Relaxed structures from a DFT study of SiH2Cl2 adsorbed on bare Cu(110)

They can include metastable forms and reference structures, such as a clean host or a free molecule. Learned potentials proposed many of the starting structures, and made any amorphous part.

A slab (Cl2Cu72H2Si), relaxed in r2SCAN+rVV10 with the first 24 atoms held:
77
Lattice="10.07 0 0 0 10.6809 0 0 0 27" pbc="T T F"
Cu 1.259 1.78 5
Cu 3.776 1.78 5
Cu 6.294 1.78 5
Cu 8.811 1.78 5
Cu 1.259 5.34 5
Cu 3.776 5.34 5
Cu 6.294 5.34 5
Cu 8.811 5.34 5
Cu 1.259 8.901 5
Cu 3.776 8.901 5
Cu 6.294 8.901 5
Cu 8.811 8.901 5
Cu 0 0 6.259
Cu 2.518 0 6.259
Cu 5.035 0 6.259
Cu 7.553 0 6.259
Cu 0 3.56 6.259
Cu 2.518 3.56 6.259
Cu 5.035 3.56 6.259
Cu 7.553 3.56 6.259
Cu 0 7.121 6.259
Cu 2.518 7.121 6.259
Cu 5.035 7.121 6.259
Cu 7.553 7.121 6.259
Cu 1.262 1.783 7.499
Cu 3.774 1.781 7.531
Cu 6.287 1.781 7.498
Cu 8.809 1.78 7.502
Cu 1.257 5.335 7.5
Cu 3.773 5.338 7.497
Cu 6.292 5.345 7.504
Cu 8.813 5.342 7.496
Cu 1.262 8.907 7.508
Cu 3.769 8.906 7.498
Cu 6.289 8.9 7.492
Cu 8.812 8.901 7.509
Cu 7.548 3.573 8.75
Cu 5.029 7.12 8.747
Cu 7.551 7.108 8.745
Cu 2.517 0.008 8.802
Cu 2.518 3.562 8.793
Cu 5.034 3.572 8.751
Cu 10.058 3.571 8.785
Cu 0 7.128 8.751
Cu 2.513 7.122 8.753
Cu 0.001 10.678 8.76
Cu 5.03 10.678 8.776
Cu 7.548 10.672 8.756
Cu 1.233 1.794 10.006
Cu 6.316 1.783 10.003
Cu 8.807 1.794 10.043
Cu 1.252 5.348 10.019
Cu 3.768 5.337 10.044
Cu 8.799 5.341 10.041
Cu 3.769 8.908 10.042
Cu 6.308 8.874 10.019
Cu 3.779 1.791 10.096
Cu 6.265 5.33 10.069
Cu 1.27 8.916 10.075
Cu 8.814 8.889 10.055
Cu 10.066 0.003 11.185
Cu 5.005 3.52 11.232
Cu 7.512 3.563 11.178
Cu -0.001 7.124 11.183
Cu 2.516 7.124 11.184
Cu 5.026 7.126 11.181
Cu 7.546 7.109 11.184
Cu 5.101 10.628 11.199
Cu 7.586 10.67 11.18
Cu 2.498 0.025 11.293
Cu 2.51 3.573 11.304
Cu 10.016 3.571 11.263
Si 3.823 1.643 12.536
H 2.594 0.622 12.843
Cl 1.154 3.795 13.119
Cl 5.452 0.326 13.441
H 3.643 2.396 13.805

A slab (Cl2Cu72H2Si), relaxed in r2SCAN+rVV10 with the first 24 atoms held:
77
Lattice="10.07 0 0 0 10.6809 0 0 0 27" pbc="T T F"
Cu 1.259 1.78 5
Cu 3.776 1.78 5
Cu 6.294 1.78 5
Cu 8.811 1.78 5
Cu 1.259 5.34 5
Cu 3.776 5.34 5
Cu 6.294 5.34 5
Cu 8.811 5.34 5
Cu 1.259 8.901 5
Cu 3.776 8.901 5
Cu 6.294 8.901 5
Cu 8.811 8.901 5
Cu 0 0 6.259
Cu 2.518 0 6.259
Cu 5.035 0 6.259
Cu 7.553 0 6.259
Cu 0 3.56 6.259
Cu 2.518 3.56 6.259
Cu 5.035 3.56 6.259
Cu 7.553 3.56 6.259
Cu 0 7.121 6.259
Cu 2.518 7.121 6.259
Cu 5.035 7.121 6.259
Cu 7.553 7.121 6.259
Cu 1.257 1.778 7.536
Cu 3.772 1.78 7.489
Cu 6.302 1.78 7.487
Cu 8.814 1.779 7.495
Cu 1.256 5.35 7.504
Cu 3.777 5.346 7.506
Cu 6.299 5.345 7.506
Cu 8.808 5.349 7.506
Cu 1.255 8.897 7.5
Cu 3.774 8.898 7.5
Cu 6.299 8.893 7.511
Cu 8.811 8.9 7.504
Cu 0 3.584 8.746
Cu 5.034 3.586 8.749
Cu 5.035 10.662 8.744
Cu 2.512 3.576 8.755
Cu 7.557 3.581 8.784
Cu 2.525 7.12 8.751
Cu 5.046 7.11 8.759
Cu 7.555 7.116 8.769
Cu 10.053 7.124 8.765
Cu 0.001 10.664 8.783
Cu 2.512 10.67 8.792
Cu 7.559 10.668 8.791
Cu 6.263 1.791 9.943
Cu 3.78 1.788 9.985
Cu 8.824 1.792 9.964
Cu 1.259 5.364 10.046
Cu 1.263 8.896 10.049
Cu 3.793 8.88 10.045
Cu 1.269 1.769 10.09
Cu 3.768 5.336 10.081
Cu 6.309 5.315 10.089
Cu 8.8 5.303 10.107
Cu 6.314 8.91 10.083
Cu 8.792 8.926 10.092
Cu 5.045 0.006 11.155
Cu 2.496 3.549 11.224
Cu 0.039 3.565 11.202
Cu 5.003 3.551 11.18
Cu 2.519 7.126 11.196
Cu 5.045 7.112 11.191
Cu 7.557 7.113 11.203
Cu 10.064 7.126 11.193
Cu 2.587 10.64 11.248
Cu 10.063 10.649 11.244
Cu 7.529 0.1 11.281
Cu 7.547 3.467 11.288
Si 0.936 1.72 12.518
H 10.049 0.435 12.812
Cl 7.172 1.798 12.861
Cl 2.722 0.864 13.462
H 0.388 2.451 13.703

A slab (Cl2Cu72H2Si), relaxed in rev-vdW-DF2 with the first 24 atoms held:
77
Lattice="10.204 0 0 0 10.8229 0 0 0 27.3591" pbc="T T F"
Cu 1.276 1.804 5.066
Cu 3.826 1.804 5.066
Cu 6.378 1.804 5.066
Cu 8.928 1.804 5.066
Cu 1.276 5.411 5.066
Cu 3.826 5.411 5.066
Cu 6.378 5.411 5.066
Cu 8.928 5.411 5.066
Cu 1.276 9.019 5.066
Cu 3.826 9.019 5.066
Cu 6.378 9.019 5.066
Cu 8.928 9.019 5.066
Cu 0 0 6.342
Cu 2.551 0 6.342
Cu 5.102 0 6.342
Cu 7.653 0 6.342
Cu 0 3.607 6.342
Cu 2.551 3.607 6.342
Cu 5.102 3.607 6.342
Cu 7.653 3.607 6.342
Cu 0 7.216 6.342
Cu 2.551 7.216 6.342
Cu 5.102 7.216 6.342
Cu 7.653 7.216 6.342
Cu 1.274 1.811 7.609
Cu 3.827 1.808 7.603
Cu 6.377 1.804 7.597
Cu 8.928 1.808 7.598
Cu 1.278 5.404 7.609
Cu 3.827 5.407 7.597
Cu 6.378 5.411 7.597
Cu 8.928 5.407 7.603
Cu 1.276 9.019 7.61
Cu 3.833 9.018 7.596
Cu 6.378 9.019 7.604
Cu 8.922 9.021 7.596
Cu 0.004 0.019 8.864
Cu 2.555 0.013 8.869
Cu 5.099 0.01 8.889
Cu 7.653 0.013 8.898
Cu 2.554 3.598 8.867
Cu 5.102 3.608 8.867
Cu 7.653 3.608 8.867
Cu 10.201 3.618 8.867
Cu 2.547 7.197 8.864
Cu 5.102 7.202 8.897
Cu 7.657 7.206 8.889
Cu 10.2 7.202 8.869
Cu 3.787 9.003 10.128
Cu 8.968 9.035 10.128
Cu 1.288 1.825 10.19
Cu 3.844 1.798 10.205
Cu 6.376 1.8 10.183
Cu 8.943 1.825 10.172
Cu 1.263 5.39 10.19
Cu 3.812 5.391 10.171
Cu 6.379 5.415 10.182
Cu 8.912 5.418 10.205
Cu 1.276 9.019 10.179
Cu 6.378 9.019 10.158
Cu 0.047 0.023 11.322
Cu 2.557 0.005 11.339
Cu 5.104 3.613 11.341
Cu 7.651 3.602 11.341
Cu 2.504 7.192 11.322
Cu 10.198 7.211 11.339
Cu 7.728 0.04 11.377
Cu 2.555 3.606 11.354
Cu 10.2 3.61 11.354
Cu 5.027 7.176 11.376
Cu 7.672 7.245 11.39
Cu 5.083 10.793 11.39
Si 6.377 9.019 12.579
H 7.59 7.913 12.891
H 5.164 10.125 12.89
Cl 5.05 7.638 13.73
Cl 7.705 10.4 13.731

A slab (Cl2Cu72H2Si), relaxed in vdW-DF2 with the first 24 atoms held:
77
Lattice="10.6168 0 0 0 11.2608 0 0 0 28.4661" pbc="T T F"
Cu 1.327 1.877 5.271
Cu 3.981 1.877 5.271
Cu 6.636 1.877 5.271
Cu 9.289 1.877 5.271
Cu 1.327 5.63 5.271
Cu 3.981 5.63 5.271
Cu 6.636 5.63 5.271
Cu 9.289 5.63 5.271
Cu 1.327 9.384 5.271
Cu 3.981 9.384 5.271
Cu 6.636 9.384 5.271
Cu 9.289 9.384 5.271
Cu 0 0 6.599
Cu 2.655 0 6.599
Cu 5.308 0 6.599
Cu 7.963 0 6.599
Cu 0 3.753 6.599
Cu 2.655 3.753 6.599
Cu 5.308 3.753 6.599
Cu 7.963 3.753 6.599
Cu 0 7.508 6.599
Cu 2.655 7.508 6.599
Cu 5.308 7.508 6.599
Cu 7.963 7.508 6.599
Cu 1.325 1.889 7.919
Cu 3.984 1.881 7.913
Cu 6.634 1.875 7.913
Cu 9.289 1.881 7.908
Cu 1.33 5.618 7.919
Cu 3.983 5.626 7.908
Cu 6.637 5.633 7.912
Cu 9.287 5.627 7.913
Cu 1.327 9.384 7.922
Cu 3.991 9.383 7.902
Cu 6.636 9.384 7.935
Cu 9.28 9.385 7.902
Cu 0.005 0.023 9.203
Cu 2.657 0.019 9.208
Cu 2.661 3.742 9.218
Cu 5.311 3.754 9.219
Cu 7.96 3.753 9.219
Cu 10.611 3.765 9.218
Cu 2.65 7.484 9.203
Cu 10.614 7.489 9.208
Cu 5.306 0.008 9.256
Cu 7.959 0.01 9.253
Cu 5.313 7.497 9.253
Cu 7.965 7.499 9.256
Cu 3.926 9.37 10.532
Cu 9.345 9.398 10.532
Cu 1.34 1.911 10.613
Cu 4 1.872 10.637
Cu 6.634 1.861 10.623
Cu 9.305 1.903 10.597
Cu 1.314 5.596 10.612
Cu 3.966 5.604 10.597
Cu 6.638 5.646 10.623
Cu 9.271 5.635 10.637
Cu 1.327 9.384 10.598
Cu 6.636 9.384 10.642
Cu 0.062 0.029 11.747
Cu 2.592 7.479 11.747
Cu 2.644 0.01 11.767
Cu 8.075 0.038 11.799
Cu 7.957 3.748 11.782
Cu 2.661 3.751 11.797
Cu 5.314 3.759 11.782
Cu 10.61 3.757 11.797
Cu 0.011 7.497 11.767
Cu 5.196 7.469 11.799
Cu 8.025 7.521 11.839
Cu 5.246 11.247 11.839
Si 6.635 9.384 13.157
H 7.809 8.278 13.354
H 5.461 10.49 13.353
Cl 5.302 8.001 14.322
Cl 7.968 10.767 14.322

A slab (Cl2Cu72H2Si), relaxed in rev-vdW-DF2 with the first 24 atoms held:
77
Lattice="10.204 0 0 0 10.8229 0 0 0 27.3591" pbc="T T F"
Cu 1.276 1.804 5.066
Cu 3.826 1.804 5.066
Cu 6.378 1.804 5.066
Cu 8.928 1.804 5.066
Cu 1.276 5.411 5.066
Cu 3.826 5.411 5.066
Cu 6.378 5.411 5.066
Cu 8.928 5.411 5.066
Cu 1.276 9.019 5.066
Cu 3.826 9.019 5.066
Cu 6.378 9.019 5.066
Cu 8.928 9.019 5.066
Cu 0 0 6.342
Cu 2.551 0 6.342
Cu 5.102 0 6.342
Cu 7.653 0 6.342
Cu 0 3.607 6.342
Cu 2.551 3.607 6.342
Cu 5.102 3.607 6.342
Cu 7.653 3.607 6.342
Cu 0 7.216 6.342
Cu 2.551 7.216 6.342
Cu 5.102 7.216 6.342
Cu 7.653 7.216 6.342
Cu 1.281 1.805 7.595
Cu 3.828 1.801 7.638
Cu 6.373 1.806 7.6
Cu 8.927 1.811 7.604
Cu 1.277 5.408 7.605
Cu 3.824 5.413 7.6
Cu 6.381 5.415 7.596
Cu 8.928 5.406 7.599
Cu 1.28 9.023 7.604
Cu 3.826 9.025 7.602
Cu 6.376 9.019 7.598
Cu 8.928 9.016 7.609
Cu 2.556 0.003 8.918
Cu 0.003 3.619 8.908
Cu 2.557 3.608 8.878
Cu 5.104 3.622 8.852
Cu 7.649 3.624 8.907
Cu 0.006 7.206 8.862
Cu 2.547 7.218 8.862
Cu 5.101 7.218 8.862
Cu 7.649 7.209 8.863
Cu 0.003 10.818 8.861
Cu 5.104 10.819 8.9
Cu 7.646 10.816 8.867
Cu 1.257 1.82 10.148
Cu 6.405 1.825 10.15
Cu 8.929 1.809 10.147
Cu 3.829 1.785 10.231
Cu 1.282 5.394 10.202
Cu 3.822 5.433 10.166
Cu 6.369 5.399 10.191
Cu 8.929 5.418 10.16
Cu 1.272 9.005 10.176
Cu 3.822 9.028 10.193
Cu 6.374 9.005 10.176
Cu 8.928 8.994 10.18
Cu 5.074 3.619 11.338
Cu 0.002 7.209 11.336
Cu 2.548 7.215 11.339
Cu 5.1 7.215 11.338
Cu 7.647 7.209 11.337
Cu 7.673 10.806 11.316
Cu 10.175 10.808 11.304
Cu 0.027 3.612 11.429
Cu 2.579 3.604 11.366
Cu 7.622 3.614 11.435
Cu 2.481 10.789 11.407
Cu 5.156 10.787 11.391
Si 4.314 1.78 12.705
H 5.247 0.459 12.967
Cl 8.931 3.521 13.274
Cl 2.492 0.95 13.618
H 4.876 2.47 13.92

A slab (Cl2Cu72H2Si), relaxed in vdW-DF2 with the first 24 atoms held:
77
Lattice="10.6168 0 0 0 11.2608 0 0 0 28.4661" pbc="T T F"
Cu 1.327 1.877 5.271
Cu 3.981 1.877 5.271
Cu 6.636 1.877 5.271
Cu 9.289 1.877 5.271
Cu 1.327 5.63 5.271
Cu 3.981 5.63 5.271
Cu 6.636 5.63 5.271
Cu 9.289 5.63 5.271
Cu 1.327 9.384 5.271
Cu 3.981 9.384 5.271
Cu 6.636 9.384 5.271
Cu 9.289 9.384 5.271
Cu 0 0 6.599
Cu 2.655 0 6.599
Cu 5.308 0 6.599
Cu 7.963 0 6.599
Cu 0 3.753 6.599
Cu 2.655 3.753 6.599
Cu 5.308 3.753 6.599
Cu 7.963 3.753 6.599
Cu 0 7.508 6.599
Cu 2.655 7.508 6.599
Cu 5.308 7.508 6.599
Cu 7.963 7.508 6.599
Cu 1.331 1.888 7.912
Cu 3.981 1.884 7.913
Cu 6.634 1.883 7.909
Cu 9.289 1.888 7.908
Cu 1.331 5.619 7.912
Cu 3.981 5.623 7.913
Cu 6.634 5.624 7.908
Cu 9.289 5.619 7.908
Cu 1.325 9.384 7.918
Cu 3.979 9.384 7.923
Cu 6.636 9.384 7.918
Cu 9.294 9.384 7.916
Cu 0.005 -0.001 9.214
Cu 5.311 3.754 9.248
Cu 0.005 7.508 9.213
Cu 2.649 7.513 9.214
Cu 5.308 7.51 9.215
Cu 7.965 7.52 9.21
Cu 7.965 11.248 9.21
Cu 2.649 11.255 9.214
Cu 5.308 11.258 9.214
Cu 0.003 3.753 9.271
Cu 2.664 3.753 9.285
Cu 7.952 3.754 9.279
Cu 1.321 1.896 10.609
Cu 3.981 1.879 10.586
Cu 6.646 1.88 10.589
Cu 9.286 1.867 10.562
Cu 1.321 5.611 10.607
Cu 3.981 5.628 10.586
Cu 6.646 5.627 10.588
Cu 9.286 5.64 10.562
Cu 1.331 9.384 10.626
Cu 3.979 9.384 10.628
Cu 6.633 9.384 10.619
Cu 9.292 9.384 10.624
Cu 0.002 0.007 11.766
Cu 2.655 0.013 11.769
Cu 5.309 0.008 11.768
Cu 7.96 0.002 11.767
Cu 5.343 3.753 11.828
Cu 0.002 7.5 11.765
Cu 2.655 7.494 11.768
Cu 5.308 7.498 11.768
Cu 7.96 7.505 11.767
Cu 2.636 3.755 11.862
Cu 7.927 3.755 11.89
Cu 10.613 3.753 11.859
Cl 9.299 3.754 13.795
Si 5.045 3.755 14.114
Cl 2.825 3.766 14.352
H 5.415 2.556 14.911
H 5.427 4.951 14.911
